Computed values

We ran DFT-r2SCAN on a neutral Ir-on-Rh antisite defect in Ba1 Ir1 Rh1 Sn2 (P4/nmm) (30-atom cell) and found that its density of states within about 0.4 eV of the Fermi energy is 0.627 states/eV per atom.
When Fe2 Ti1 Zr1 (P4/mmm) is calculated with DFT-HSE06 (remark: doubtful), the density of states within about 0.4 eV of the Fermi energy is 0.173 states/eV per atom.
We ran DFT-PBEsol on a neutral W-on-Ta antisite defect (site 3 of 3) in Ta5 Ti5 W2 (C2/m) (36-atom cell) and found that its density of states within about 0.4 eV of the Fermi energy is 1.339 states/eV per atom.
We ran HISS on substitutional P on the S site (3-fold site) in Al5 S8 (F-43m) (1 in 32) and found that its density of states within about 0.4 eV of the Fermi energy is 0.168 states/eV per atom.